First-principles data

HSE06 run on cubic copper oxide Cu2O (space group Pn-3m), Mg_Cu center (remark: the host may rearrange around Mg_Cu(-1)) finished: transition level ε(0/-1) measured from the VBM = 1.83 eV, transition level ε(0/-1) measured down from the CBM = 0.20 eV